[DFT (r2SCAN)] monoclinic Na3YSc2O6 in C2/m: net magnetic moment = 0.0 μB/atom
[DFT (r2SCAN)] orthorhombic NdNiSn2 in Cmmm (remark: 4f moments left out): net magnetic moment = 0.0 μB/atom